First-principles data

* CuSnF₆ (#2): PBEsol total magnetic moment per atom 0.12 μB/atom
* Sc₂CoAg (#123): LDA (remark: doubtful) total magnetic moment per atom 0.06 μB/atom
* Y₂ZnCo₃ (#166): PBEsol+SOC total magnetic moment per atom 0.24 μB/atom
* Ag₂MnSnSe₄ (#121): PBEsol+SOC total magnetic moment per atom 0.62 μB/atom